DFT results

Ag1 Au1 F6 in P312, #149, neutral interstitial Cu atom (Cuᵢ), 24-atom host supercell
functional: r2SCAN+rVV10
total magnetic moment per cell: 1 μ_B
maximum local spin moment: 0.669 μ_B

Al3 La2 Mg1 Pt2(0 1 0) in Cm, #8, slab thickness = 4.3 Å
functional: HSE
work function: 3.41 eV

Fe3 Ni7 in C2/m, #12
functional: r²SCAN
calculated band gap: 0.00 eV

Ag1 Al3 Ge2 La3(101̄0) in P6̄2m, #189, slab thickness = 18.9 Å
functional: SevenNet-0 (machine-learned potential)
specific surface energy: 0.79 J/m^2

Co3 Fe4, thin (001)-oriented layer, approximately 10 Å thick, {100} in cubic notation, with chromium replacing the outermost iron
functional: GGA-PBEsol
average nearest-neighbor distance ⟨d_NN⟩: 2.434 angstrom
out-of-plane distance between the outermost atoms: 8.528 angstrom
substituent–host NN distance in the slab: 2.453 angstrom

Mo1 S2 Se2 Ta1 in Pmc2₁, #26, 2D sheet, 1 monolayer
functional: PET-MAD-S 1.6 (machine-learned potential)
remark: doubtful: it includes the strain energy of another functional's geometry
ΔE_f: -0.97 eV/atom

yttrium zirconate(0 1 0) in C2/m, #12, slab thickness = 4.7 Å
functional: r2SCAN+D3(BJ)-ATM
EA: 1.52 eV

Ag1 Au1 Pd2 Sb8 in I4/mmm, #139
functional: LDA (VWN)+SOC
density of states within about 0.4 eV of the Fermi energy: 0.401 states/eV per atom

ordered Cd₀.₆Hg₀.₄Se₀.₄Te₀.₆(0 1 0) in Cm, #8, slab thickness = 9.0 Å
functional: r²SCAN
EA: 4.20 eV

Bi5 Cu2 O12 in C2/m, #12
functional: r²SCAN
spin polarisation of the electronic states near the Fermi level: -27.26 %
maximum local spin moment: 0.995 μ_B

HfZr4TiN6 in Pm, B substituting for N (next to 2 Ti and 4 Zr), 1 in 12
functional: r²SCAN
density of states within about 0.4 eV of the Fermi energy: 0.322 states/eV per atom

Pd2 Rh1 Sn3 Y3(101̄0) in P6̄2m, #189, slab thickness = 19.5 Å
functional: r2SCAN+SOC
density of states within about 0.2 eV of the Fermi energy: 0.479 states/eV per atom

In2GaAl3Sb6 in P-4m2, neutral F interstitial, 24-atom cell, from the pure elements
functional: HSE
remark: doubtful: it includes the strain energy of another functional's geometry
defect formation enthalpy ΔH_f: -2.50 eV

La8Al2Ge in C2/m, (100) surface, 8.8 Å film
functional: rMS-RPBEl
density of states within about 0.2 eV of the Fermi energy: 1.164 states/eV per atom

Si2 W1 Zr2 in P4/mbm, #127
functional: GGA-PBEsol
ΔE_f: -0.81 eV/atom

P1 Te1 Y2 in R3̄m, #166, neutral Y self-interstitial (Yᵢ), 28-atom supercell, referenced to the pure elements
functional: GGA-PBEsol
defect formation enthalpy ΔH_f: 4.69 eV

Co2 Mo1 Rh2 Ta3 in Fmm2, #42
functional: GAM
mean atomic volume: 14.8 Å^3/atom

Ga2 La5 Sn1 in I4/mcm, #140, neutral antisite La on the Ga sublattice (La_{Ga}), 32-atom host supercell
functional: r²SCAN
density of states within about 0.4 eV of the Fermi energy: 0.941 states/eV per atom

Al2 Pd9 Ti1 in P4/mmm, #123, Pt on the Pd site (Pt_{Pd}) (site 3 of 4), on 1 of 36 sublattice sites
functional: HSE
density of states within about 0.4 eV of the Fermi energy: 0.449 states/eV per atom

Al6 Co1 Ni6 Pt2 Ru1 in Imm2, #44
functional: HSE
density of states within about 0.4 eV of the Fermi energy: 0.303 states/eV per atom
mixing enthalpy with respect to Amm2 CoPtNi₃Al₃ and Amm2 RuPtNi₃Al₃: -2.937 meV/atom

titanium monosulfide(1 0 0) in I4₁md, #109, slab thickness = 11.2 Å
functional: HISS
ionisation energy: 4.52 eV

ordered HgSe₀.₅Te₀.₅(1 0 0) in P4̄m2, #115, slab thickness = 11.2 Å
functional: GGA-PBEsol
EA: 4.70 eV

Au3 Pd4 Sn2(0 1 0) in C2/m, #12, slab thickness = 4.1 Å
functional: HSE
calculated band gap: 0.00 eV

Al1 Ge1 Te3 in P3̄1m, #162, 2D sheet, 1 monolayer
functional: HSE06+D3
average nearest-neighbor distance ⟨d_NN⟩: 2.587 angstrom
out-of-plane distance between the outermost atoms: 3.525 angstrom
a-axis length: 6.904 angstrom